First-principles data

## methyl-functionalized amorphous SiO2 (model of SiOCH) with 2.8 Si-CH3/nm² and 1.4 OH/nm², reaction O-H* + Ru(EtCp)(NC4H4) → O-Ru(NC4H4)* + EtCpH (Ru(EtCp)(NC4H4) = (ethylcyclopentadienyl)(pyrrolyl)ruthenium), 1.45 nm² cell, gas at 10 Pa
transition-state theory on optB88-vdW//r2SCAN+rVV10 results
remark: r2SCAN+rVV10 missed its lab check on sticking probabilities; a lower path may exist; one patch of a glass that a learned potential made; the slab may have a lower form; with estimated vibrations
log10 of the rate constant of the reaction from the adsorbed state in s⁻¹ (250 °C): -9.6